Simulation summary

Q: What does HSE06 give for Pb2AuO2I [R-3m]?
A: The calculated bandgap is 2.60 eV.

Task: estimate the HSE06 result for spinel nickel orthogermanate (uniaxial strain ∥ [110]: -1.5%).
Answer: calculated bandgap 3.89 eV

Task: estimate the r2SCAN result for Gd2Pd6In [P-3m1] (remark: without LO-TO splitting).
Answer: top zone-centre optical mode 253 cm⁻¹

Task: estimate the WC result for Hg5ZnSe5Te [P3] (+3% biaxial (0001) strain at constant perpendicular cell length).
Answer: calculated bandgap 0.00 eV